We ran DFT (r2SCAN) on Pb$_{2}$(SO$_{4}$)F$_{2}$ (C2/c) and found that its heat of formation is -1.92 eV/atom.
We ran DFT (r2SCAN) on ordered Cs$_{0.75}$Na$_{0.25}$Pb (Cmcm) and found that its ε(0) is 14.1.
When Ca$_{3}$Ir(CN)$_{3}$ (P6$_{3}$/m) (calculated at 300 K) is calculated with DFT (r2SCAN), the median speed of heat-carrying phonons along the lowest-κ direction is 1.8 km/s and the median relaxation time of heat-carrying phonons along the lowest-κ direction is 8.5 ps.
When free holes in AuBr (P4$_{2}$/ncm) is calculated with r2SCAN with spin–orbit coupling, the thermopower S with 1e+18 carriers/cm³ at 900 K is 738 μV K⁻¹, the thermopower S with 1e+19 carriers/cm³ at 900 K is 540 μV K⁻¹, the thermopower S with 1e+20 carriers/cm³ at 900 K is 342 μV K⁻¹ and the thermopower S with 1e+21 carriers/cm³ at 900 K is 149 μV K⁻¹.
When spinel MnFe2O4 (Fd-3m) (at 600 K) is calculated with r2SCAN+U, the 100 × F$_{cubic}$/F$_{harmonic}$ at classical thermal displacements is 24, the four-phonon percentage of the total scattering rate of heat-carrying phonons is 9 and the coherences' conductivity κ$_{C}$ as a percentage of total lattice thermal conductivity is 8.
When NaCaVO$_{4}$ (Cmcm) is calculated with DFT (r2SCAN), the position of the strongest infrared absorption band is 754 cm⁻¹, the intensity of the strongest IR band is 1130 km/mol, the ΣI_IR is 4532 km/mol and the highest polar longitudinal optical phonon frequency is 960 cm⁻¹.
When SmTiO$_{3}$ (Pnma) (calculated at 300 K) is calculated with r2SCAN+U, the κ$_{L}$ is 6.2 W/(m K), the k$_{L}$ (no isotope scattering) is 6.3 W/(m K), the κ$_{L}$ at 100 nm grain size is 4.1 W/(m K), the thermal diffusivity of the lattice is 2.3 mm²/s, the heat capacity at constant volume (C$_{v}$) is 2.75 MJ/(m³ K) and the anharmonic linewidth/frequency (heat-capacity-weighted, %) is 2.0.
We ran DFT (r2SCAN) on Pr$_{4}$NS$_{3}$Cl$_{3}$ (P6$_{3}$mc) and found that its effective LO phonon energy ħω_LO is 37 meV.
We ran DFT (r2SCAN) on scheelite-type EuMoO$_{4}$ (calculated at 600 K) and found that its frequency below which phonons contribute 50% of κ$_{L}$ is 57 cm⁻¹ and its frequency below which phonons contribute 90% of κ$_{L}$ is 269 cm⁻¹.
We ran HSE06 with spin–orbit coupling on free holes in YAuSn (P6$_{3}$mc) and found that its thermopower S with 1e+18 carriers/cm³ at 900 K is -19 μV K⁻¹, its thermopower S with 1e+19 carriers/cm³ at 900 K is -19 μV K⁻¹, its thermopower S with 1e+20 carriers/cm³ at 900 K is -11 μV K⁻¹ and its thermopower S with 1e+21 carriers/cm³ at 900 K is 22 μV K⁻¹.
When Ag$_{3}$HfF$_{8}$ (Pm$\bar{3}$m) is calculated with DFT (r2SCAN) (remark: has imaginary modes; may be too low, without LO-TO splitting), the ω$_{max}$ is 509 cm⁻¹.
We ran r2SCAN+U+rVV10 on alpha-CoI$_{2}$ (calculated at 300 K) and found that its median mean free path of heat carriers is 13 nm, its median phonon group velocity (heat-carrying modes) is 1.6 km/s and its median τ$_{ph}$ (heat carriers) is 6.3 ps.
We ran r2SCAN+rVV10 on C2H6N4O (P21/c) and found that its average on-site IFC (C) is 909 N/m, its average on-site IFC (H) is 255 N/m, its average on-site IFC (O) is 405 N/m and its average on-site IFC (N) is 763 N/m.
When Ba(BF4)2 (C2/m) is calculated with DFT (r2SCAN), the average phonon frequency of the Ba atoms is 91 cm⁻¹, the average phonon frequency of the B atoms is 908 cm⁻¹ and the average phonon frequency of the F atoms is 349 cm⁻¹.
When LiPdAlF6 (P-31c) is calculated with r2SCAN and HSE06, the ε(0) is 5.7.
When free holes in BiNbO$_{4}$ (I4$_{1}$/a) is calculated with HSE06 with spin–orbit coupling, the thermopower S with 1e+18 carriers/cm³ at 600 K is 736 μV K⁻¹, the thermopower S with 1e+19 carriers/cm³ at 600 K is 538 μV K⁻¹, the thermopower S with 1e+20 carriers/cm³ at 600 K is 341 μV K⁻¹ and the thermopower S with 1e+21 carriers/cm³ at 600 K is 150 μV K⁻¹.
We ran r2SCAN+U on YCrSeO$_{6}$ (P$\bar{3}$1c) (calculated at 600 K) and found that its single-grain lattice thermal conductivity κ$_{l}$ (a axis, 100 nm grain) is 5.4 W/(m K), its b-axis κ$_{ph}$ within one 100 nm crystallite is 5.4 W/(m K) and its grain-interior phonon thermal conductivity parallel to c at 100 nm grain size is 3.9 W/(m K).
When K$_{2}$PtAs$_{2}$ (Cmcm) is calculated with r2SCAN+rVV10, the volume is 27.3 A^3/atom.
When Na$_{2}$Cu$_{3}$Ge$_{4}$O$_{12}$ (P$\bar{1}$) (calculated at 600 K) is calculated with DFT (r2SCAN), the median mean free path of heat carriers is 6.0 nm, the median phonon group velocity (heat-carrying modes) is 2.4 km/s and the median τ$_{ph}$ (heat carriers) is 2.3 ps.
When CuHg$_{2}$AlS$_{4}$ (I$\bar{4}$) is calculated with HSE06 with spin–orbit coupling, the intrinsic a-axis conductivity normalised by the relaxation time τ at 900 K is 0.0023 ×10¹⁸ per Ω m s and the c-axis electrical conductivity per relaxation time σ/τ of the undoped material at 900 K is 0.0020 ×10¹⁸ per Ω m s.
When TmZn$_{12}$ (I4/mmm) is calculated with DFT (r2SCAN), the electron–phonon mass-enhancement parameter λ is 0.29, the relative contribution of the three lowest phonon branches to λ is 20 %, the superconducting T$_{c}$ without 4f moments is 0.00 K, the superconducting transition temperature from an anisotropic calculation without 4f moments is 0.00 K, the Sommerfeld constant γ including the electron-phonon factor (1 + λ) is 6.8 mJ/(K² mol of formula units) and the density of states at the Fermi level for both spins is 0.17 per eV per atom.
When RbBa4Sb3O (I4/mcm) is calculated with r2SCAN and r2SCAN+rVV10, the ε(0) is 14.6.
When CuSiAsS (R3m) is calculated with DFT (r2SCAN), the root-mean-square displacement of Cu along one axis at 298 K is 0.112 angstrom, the root-mean-square displacement of Si along one axis at 298 K is 0.082 angstrom, the root-mean-square displacement of As along one axis at 298 K is 0.079 angstrom and the root-mean-square displacement of S along one axis at 298 K is 0.091 angstrom.
When ordered BaTe$_{0.5}$Se$_{2.5}$ (Cm) is calculated with r2SCAN+rVV10, the vibrational free energy F$_{vib}$ at T = 50 K is 18 meV per atom, the vibrational free energy F$_{vib}$ at T = 100 K is 10 meV per atom, the vibrational free energy F$_{vib}$ at T = 200 K is -20 meV per atom, the vibrational free energy F$_{vib}$ at T = 298 K is -62 meV per atom, the vibrational free energy F$_{vib}$ at T = 600 K is -234 meV per atom and the vibrational free energy F$_{vib}$ at T = 1000 K is -523 meV per atom.